First-principles data

r2SCAN run on orthorhombic Ta3W5 (space group Pmmm) finished: formation energy = -0.08 eV per atom
PET-MAD-S 1.6 (machine-learned potential) run on trigonal Pd2Pb3 (space group P-3m1) finished: formation energy = -0.21 eV per atom
PBE run on orthorhombic TmCrSb2Bi (space group Pbcm) finished: formation energy = -0.29 eV per atom
r²SCAN+rVV10 run on trigonal HfMo2Se6 (space group P-3m1) (remark: doubtful: it includes the strain energy of another functional's geometry) finished: formation energy = -0.77 eV per atom
PBE+D3 run on trigonal ordered ZnS0.5Se0.5 (space group P3m1) (remark: doubtful: it includes the strain energy of another functional's geometry) finished: formation energy = -0.78 eV per atom
LAK run on Pb2SbAsTe5 (space group P3m1) (remark: doubtful: it includes the strain energy of another functional's geometry) finished: formation energy = -0.13 eV per atom
vdW-DF-cx run on tetragonal MgPbO2 (space group P4mm) finished: formation energy = -1.75 eV per atom
vdW-DF-C09 run on rhombohedral ZnSiN2 (space group R3m) finished: formation energy = -0.81 eV per atom
PBE run on rhombohedral ordered Ta0.4Nb0.6P (space group R-3m) finished: formation energy = -0.57 eV per atom
PBE run on tetragonal HfSiO4 (space group P-4m2) finished: formation energy = -2.59 eV per atom; vs experimental value: HfSiO4 (hafnon (zircon structure), I41/amd): formation enthalpy -2050.6 kJ/mol (298 K, drop solution calorimetry)
PET-MAD-S 1.6 (machine-learned potential) run on kesterite Ag2ZnSnS4 finished: formation energy = -0.52 eV per atom
SevenNet-0 (machine-learned potential) run on monoclinic ordered TiReSe3.5Te0.5 (space group Pm) (remark: doubtful: it includes the strain energy of another functional's geometry) finished: formation energy = -0.65 eV per atom
PBE run on tetragonal Rb2CdSnBr6 (space group P4/mmm) finished: formation energy = -1.28 eV per atom
LDA run on cubic Pt2CuHg (space group Fm-3m) (remark: doubtful: it includes the strain energy of another functional's geometry) finished: formation energy = 0.02 eV per atom
MACE-MPA-0 (machine-learned potential) run on tetragonal CaMnPBr (space group P4/mmm) (remark: not the ground state) finished: formation energy = -0.71 eV per atom
PBEsol run on tetragonal ordered Ca0.5Sr0.5HfO3 (space group P4/mmm) finished: formation energy = -3.31 eV per atom
r2SCAN run on PtPdSi2 (space group Pmc21) (remark: doubtful: it includes the strain energy of another functional's geometry) finished: formation energy = -0.60 eV per atom
PET-OMat-S (machine-learned potential) run on tetragonal WCrCN (space group I-4m2) finished: formation energy = -0.03 eV per atom
LDA run on trigonal ordered Tl2Ge0.5Sn0.5F6 (space group P-3m1) finished: formation energy = -2.38 eV per atom
PBE+D3(BJ) run on trigonal ordered WTaS1.5Se2.5 (space group P3m1) finished: formation energy = -0.80 eV per atom
PBE run on Na2YTe2F (space group Cmmm) (remark: doubtful: it includes the strain energy of another functional's geometry) finished: formation energy = -1.67 eV per atom
WC run on monoclinic ordered In0.75Al0.25N (space group C2/m) (remark: doubtful: it includes the strain energy of another functional's geometry) finished: formation energy = -0.30 eV per atom
PBEsol run on zinc-blende Si0.5Ge0.5 (remark: doubtful: it includes the strain energy of another functional's geometry) finished: formation energy = 0.02 eV per atom
PBEsol run on hexagonal Y3CF5 (space group P-62m) finished: formation energy = -2.88 eV per atom
PBEsol run on GeSi5 (space group P3m1) finished: formation energy = 0.01 eV per atom
PET-OMat-S (machine-learned potential) run on trigonal TaNbCN (space group P3m1) finished: formation energy = -0.83 eV per atom
SevenNet-l3i5 (machine-learned potential) run on tetragonal GeBi2Te4 (space group I-4m2) finished: formation energy = -0.09 eV per atom; vs experimental value: GeBi2Te4 (R-3m): formation enthalpy -114 kJ/mol
PBE+U run on rhombohedral YNi3B4O12 (space group R32) finished: formation energy = -2.27 eV per atom
PBE run on orthorhombic TbCrB2 (space group Imma) finished: formation energy = -0.16 eV per atom
PBE run on Ca2ScNbO6 (space group I4/m) (remark: doubtful: it includes the strain energy of another functional's geometry) finished: formation energy = -3.07 eV per atom
r2SCAN run on rhombohedral ordered Mg0.25Zn0.75S (space group R-3m) finished: formation energy = -0.93 eV per atom
PBEsol run on tetragonal Na2TiMoO6 (space group P4/mmm) finished: formation energy = -2.35 eV per atom